formula	space group	functional	EFG tensor eigenvalue V_zz for Au [×10²¹ V/m²]	EFG asymmetry (Au)	Au quadrupolar coupling magnitude [MHz]	highest nuclear quadrupole resonance frequency of gold [MHz]
ZnAuRhLa2	P2_1/m, No. 11	r²SCAN	-17.2	0.96	227	130